DFT results

Calculations on the (010) surface of Ta2AsP in Imm2 (10.1 Å film) with DFT-LDA yield a theoretical band gap of 0.0 eV.